La atom inserted into amorphous CaMgSi₂O₆, net charge +3, mean of per-cell minimum-energy sites by r2SCAN (remark: this method missed its lab check; a learned potential made the glass) -> nearest-neighbor distance of La 2.28 Å